First-principles data

We ran DFT-PBEsol on Ba2Ag4BiAs3 (P-4m2, #115) (remark: doubtful) and found that its electronic DOS in a window of about ±0.4 eV centered on the Fermi energy is 0.258 states/eV per atom.
We ran DFT-r2SCAN on the Si_Ga defect (6-fold site) in Ca3Cu2Ga9 (Immm, #71) (5.56% Si-doped) and found that its cell parameter a is 4.250 angstrom, its lattice constant b is 9.588 angstrom, its length of lattice vector c is 12.46 angstrom, its average nearest-neighbor distance at the 6-coordinate dopant site is 2.613 angstrom and its lattice volume change on a per-atom basis is -0.007 %.
When Cu2Ru3O8 (C2/m) is calculated with r²SCAN+rVV10, the E_form is -0.99 eV atom⁻¹.
We ran DFT-PBEsol on Nb substituting for Zr (8-fold site) in Zr5MnSb3 (P63/mcm) (1 in 20) and found that its electronic DOS in a window of about ±0.4 eV centered on the Fermi energy is 0.771 states/eV per atom.
When the (100) surface of Ba2Ca2SbBiS (I4mm) (5.2 Å film) is calculated with DFT-r2SCAN, the computed E_gap is 1.51 eV.
When TiBi4(101) (P4/mcc, #124) (8.9 Å thick) is calculated with DFT-HSE06, the vacuum work function is 4.21 eV.
When N substituting for C (site 1 of 3) in Nb2V2C3 (R3m) (1 in 12) is calculated with DFT-r2SCAN, the cell parameter a is 3.049 angstrom, the length of lattice vector c is 29.00 angstrom, the average nearest-neighbor distance at the 6-coordinate dopant site is 2.113 angstrom and the lattice volume change on a per-atom basis is -0.367 %.
We ran DFT-PBEsol on Ca2NiAuN (P4/mmm, #123) and found that its electronic DOS in a window of about ±0.4 eV centered on the Fermi energy is 0.484 states/eV per atom.
We ran HISS on Pt3Cu(110) (P4/mmm, #123) (9.7 Å thick) and found that its electronic DOS in a window of about ±0.2 eV centered on the Fermi energy is 0.653 states/eV per atom.
When Mg2GeO4 (I4_1/amd, #141) is calculated with DFT-HSE06, the computed width of the largest electronic gap close to EF is 5.211 eV and the computed gap between the highest occupied and lowest unoccupied levels is 5.211 eV. Measurements on Mg2GeO4 (spinel, Fd-3m) find an optical gap of 5.1 eV (film, spectroscopic ellipsometry).
We ran DFT-PBEsol on Ge substituting for Si in Sc3SiC (Pm-3m) (1 in 8) and found that its energy of substitution is -0.31 eV.
When the v_Hf[0] defect (site 2 of 2) in Hf4VC5 (I4/mmm, #139) (supercell of 50 atoms) is calculated with r²SCAN+SOC, the electronic DOS in a window of about ±0.4 eV centered on the Fermi energy is 0.291 states/eV per atom.